DFT results

With DFT-HSE06, we obtain for V3O2(BO3) [P21212] a calculated E_g of 1.24 eV.